Simulation summary

With PET-OMat-S (machine-learned potential), we obtain for ScRhCoSi2 (C2) an atomic volume of 15 Å3/atom.
Calculations on monoclinic Au4Ag2Cd3 (C2/m) (ε_biax = -2.4% in the (010) plane) with r2SCAN meta-GGA yield a density of states N(E) averaged over approximately EF ± 0.2 eV of 0.295 states/eV per atom and a mean biaxial stress (tension positive) of -2.730 GPa.